r2SCAN meta-GGA gives Mg3TeO6 in R3 a largest longitudinal e of 0.46 C/m², a largest longitudinal d of 2.0 pC/N, a largest shear d of 3.8 pC/N, a size of hydrostatic d of 1.1 pC/N, a largest longitudinal g of 24.1 mV m/N and a largest thickness coupling k2 of 0.9 %. r2SCAN meta-GGA predicts that LaSn2 in Cmmm has a phonon energy below which half of the resistivity at 77 K lies of 7.9 meV.